InRhO3 (space group Pnma) was studied in r2SCAN meta-GGA, where its mean net atomic charge of In from Bader analysis equals 1.97 e, its mean net atomic charge of Rh from Bader analysis equals 1.36 e and its mean net atomic charge of O from Bader analysis equals -1.11 e.
Within r²SCAN+U+rVV10, Rb3Ag2FeCl9 (space group P-3m1) is found to have a mean net atomic charge of Rb from Bader analysis of 0.89 e, a mean net atomic charge of Ag from Bader analysis of 0.77 e, a mean net atomic charge of Fe from Bader analysis of 1.64 e and a mean net atomic charge of Cl from Bader analysis of -0.65 e.
Within r²SCAN+rVV10, C24H16CoN10Se2 (space group P-1, no. 2) is found to have a mean net atomic charge of Co from Bader analysis of 1.39 e, a mean net atomic charge of C from Bader analysis of 0.25 e, a mean net atomic charge of N from Bader analysis of -0.89 e, a mean net atomic charge of H from Bader analysis of 0.10 e and a mean net atomic charge of Se from Bader analysis of -0.01 e.
CaSc5 (space group Cm) was studied in r2SCAN meta-GGA, where its mean net atomic charge of Ca from Bader analysis equals 1.04 e and its mean net atomic charge of Sc from Bader analysis equals -0.21 e.
silver(I) nitrite (AgNO2) (space group Imm2, no. 44) was studied in r²SCAN+rVV10, where its mean net atomic charge of Ag from Bader analysis equals 0.72 e, its mean net atomic charge of N from Bader analysis equals 0.47 e and its mean net atomic charge of O from Bader analysis equals -0.59 e.
Sc2MoRh5B2 (space group P4/mbm, no. 127) was studied in r2SCAN meta-GGA, where its mean net atomic charge of Sc from Bader analysis equals 1.65 e, its mean net atomic charge of Mo from Bader analysis equals 0.66 e, its mean net atomic charge of Rh from Bader analysis equals -0.75 e and its mean net atomic charge of B from Bader analysis equals -0.11 e.
Ba5Ca4Mg2 (space group Pbam, no. 55) was studied in r2SCAN meta-GGA, where its mean net atomic charge of Ba from Bader analysis equals 0.71 e, its mean net atomic charge of Ca from Bader analysis equals -0.16 e and its mean net atomic charge of Mg from Bader analysis equals -1.44 e.
Within r²SCAN+rVV10, C9H12N2O4 (space group P21) is found to have a mean net atomic charge of C from Bader analysis of 0.14 e, a mean net atomic charge of H from Bader analysis of 0.25 e, a mean net atomic charge of O from Bader analysis of -0.87 e and a mean net atomic charge of N from Bader analysis of -0.35 e.
Ni3Co3S8 (space group R-3m) was studied in r2SCAN meta-GGA, where its mean net atomic charge of Ni from Bader analysis equals 0.76 e, its mean net atomic charge of Co from Bader analysis equals 0.81 e and its mean net atomic charge of S from Bader analysis equals -0.59 e.
MgAu7 (space group I4/mmm) was studied in r2SCAN meta-GGA, where its mean net atomic charge of Mg from Bader analysis equals 1.66 e and its mean net atomic charge of Au from Bader analysis equals -0.24 e.
Within r2SCAN meta-GGA, Sc5Co2Au (space group I4/mcm, no. 140) is found to have a mean net atomic charge of Sc from Bader analysis of 1.40 e, a mean net atomic charge of Co from Bader analysis of -2.05 e and a mean net atomic charge of Au from Bader analysis of -2.89 e.
Within r2SCAN meta-GGA, Sr2Zn5Al (space group Cmcm, no. 63) is found to have a mean net atomic charge of Sr from Bader analysis of 1.33 e, a mean net atomic charge of Zn from Bader analysis of -0.49 e and a mean net atomic charge of Al from Bader analysis of -0.20 e.
Rb2TlVSe4 (space group I-42m, no. 121) was studied in r²SCAN+rVV10, where its mean net atomic charge of Rb from Bader analysis equals 0.80 e, its mean net atomic charge of Tl from Bader analysis equals 0.52 e, its mean net atomic charge of V from Bader analysis equals 1.44 e and its mean net atomic charge of Se from Bader analysis equals -0.89 e.
Within r2SCAN meta-GGA, TiTa2Ir3 (space group Cmmm, no. 65) is found to have a mean net atomic charge of Ti from Bader analysis of 1.52 e, a mean net atomic charge of Ta from Bader analysis of 1.34 e and a mean net atomic charge of Ir from Bader analysis of -1.40 e.
Within r2SCAN meta-GGA, LaCuGeF (space group P4/nmm, no. 129) is found to have a mean net atomic charge of La from Bader analysis of 1.85 e, a mean net atomic charge of Cu from Bader analysis of -0.21 e, a mean net atomic charge of Ge from Bader analysis of -0.78 e and a mean net atomic charge of F from Bader analysis of -0.85 e.
Within r2SCAN meta-GGA, FrAg2F7 (space group C2/c, no. 15) is found to have a mean net atomic charge of Fr from Bader analysis of 0.98 e, a mean net atomic charge of Ag from Bader analysis of 1.54 e and a mean net atomic charge of F from Bader analysis of -0.58 e.
Within r2SCAN meta-GGA, Ca3MgZn4 (space group P4/mmm) is found to have a mean net atomic charge of Ca from Bader analysis of 1.28 e, a mean net atomic charge of Mg from Bader analysis of 1.45 e and a mean net atomic charge of Zn from Bader analysis of -1.33 e.
C3H3CuN2 (space group P2_1/c, no. 14) was studied in r²SCAN+rVV10, where its mean net atomic charge of Cu from Bader analysis equals 0.78 e, its mean net atomic charge of C from Bader analysis equals 0.57 e, its mean net atomic charge of N from Bader analysis equals -1.43 e and its mean net atomic charge of H from Bader analysis equals 0.12 e.
C3A (Ca3Al2O6) (space group I4/mmm, no. 139) was studied in r2SCAN meta-GGA, where its mean net atomic charge of Ca from Bader analysis equals 1.58 e, its mean net atomic charge of Al from Bader analysis equals 2.56 e and its mean net atomic charge of O from Bader analysis equals -1.64 e.
Within r²SCAN+U+rVV10, Rb3Mn2I2Cl5 (space group I4/mmm, no. 139) is found to have a mean net atomic charge of Rb from Bader analysis of 0.85 e, a mean net atomic charge of Mn from Bader analysis of 1.42 e, a mean net atomic charge of I from Bader analysis of -0.73 e and a mean net atomic charge of Cl from Bader analysis of -0.79 e.
Within r2SCAN meta-GGA, HfZrMoPd (space group P4mm) is found to have a mean net atomic charge of Hf from Bader analysis of 1.27 e, a mean net atomic charge of Zr from Bader analysis of 1.28 e, a mean net atomic charge of Mo from Bader analysis of -1.15 e and a mean net atomic charge of Pd from Bader analysis of -1.40 e.
Within r2SCAN meta-GGA, CuAu6Al (space group I4/mmm) is found to have a mean net atomic charge of Cu from Bader analysis of 0.32 e, a mean net atomic charge of Au from Bader analysis of -0.39 e and a mean net atomic charge of Al from Bader analysis of 2.02 e.
FeRu4Ga3 (space group I4/mmm, no. 139) was studied in r2SCAN meta-GGA, where its mean net atomic charge of Fe from Bader analysis equals 0.60 e, its mean net atomic charge of Ru from Bader analysis equals -0.54 e and its mean net atomic charge of Ga from Bader analysis equals 0.52 e.
Within r²SCAN+rVV10, C20H15N2OP (space group P-1, no. 2) is found to have a mean net atomic charge of C from Bader analysis of -0.02 e, a mean net atomic charge of H from Bader analysis of 0.08 e, a mean net atomic charge of P from Bader analysis of 3.21 e, a mean net atomic charge of O from Bader analysis of -1.51 e and a mean net atomic charge of N from Bader analysis of -1.25 e.